Calculated properties

Formula; Symmetry; Case; Method; Remark; Defect formation energy [eV]
monoclinic ordered CuGaS0.5Se1.5; C2; neutral missing selenium atom (v_Se) (site 1 of 2), 32-atom host supercell, chemical potentials taken from the elemental phases; DFT (LDA); doubtful: it includes the strain energy of another functional's geometry; 2.9
rhombohedral Hf2CoAuSn2; R3m; neutral missing hafnium atom (v_Hf) (10-fold site), 24-atom host supercell, chemical potentials taken from the elemental phases; DFT-PBEsol; -; 4.2
Cd8SSeTe6; Pmm2; neutral Cd vacancy (next to 1 Se and 3 Te), 32-atom cell, from the pure elements; MACE-MPA-0 (machine-learned potential); -; 1.5
tetragonal ordered Cd0.5Zn0.5Te; P-4m2; neutral missing tellurium atom (v_Te), 32-atom host supercell, chemical potentials taken from the elemental phases; DFT-PBEsol; -; 2.4